Q: What does DFT-HSE06 give for Be9Se9O37 in No. 1?
A: The calculated E_g^dir is 4.93 eV, the calculated band gap with SOC is 4.93 eV, the crystallographic density D_x is 3.12 g/cm³ and the decomposition energy ΔE_d (compound minus competing phases) is 43 meV per atom.

Q: What does r²SCAN+rVV10 give for SnPbGa15Sb15 in No. 160?
A: The volume is 29.0 Å^3/atom.

Task: estimate the DFT-r2SCAN result for the (12-32) surface of NiSe in R3m.
Answer: specific surface energy 0.60 J m⁻²

Task: estimate the DFT-r2SCAN result for the (0 1 1) facet of Zr3As in No. 63.
Answer: work function φ 3.99 eV

Task: estimate the r²SCAN+rVV10 result for the (0 0 1) facet of SiOTe in No. 14.
Answer: specific surface energy 0.11 J m⁻²

Q: What does HSE06+D3 give for ZnAl2SnAs4 in I-42m?
A: The net spin moment is 0.00 Bohr magnetons per atom.

Task: estimate the RPBE result for the (0 0 1) facet of TaBaN2 in No. 129.
Answer: DFT (RPBE) adsorption energy for N* 0.38 eV

Q: What does r²SCAN+rVV10 give for the (1 1 0) facet of WCsS3 in No. 12 (remark: perhaps lowered by a distortion)?
A: The specific surface energy is 0.18 J m⁻².

Task: estimate the DFT-r2SCAN result for LaTlO2 in No. 166.
Answer: modulus of elasticity in shear 32 GPa and E 85 GPa

Task: estimate the DFT-r2SCAN result for Ga2Mg3BaGe2O10Cl2 in No. 5.
Answer: calculated band-gap energy 4.54 eV

Task: estimate the DFT-r2SCAN result for Al2Si2Te7 in No. 5.
Answer: crystallographic density D_x 4.50 g/cm³, decomposition energy ΔE_d (compound minus competing phases) 39 meV per atom and cohesive energy of the solid 3.22 eV/atom

Q: What does r²SCAN (on a learned potential's structures, which DFT didn't relax again where its forces were small, with any size correction from that potential's own relaxations) give for Mg9In2O12 in C2/m?
A: The lowest energy barrier for long-range migration of interstitial Cu is 1.00 eV.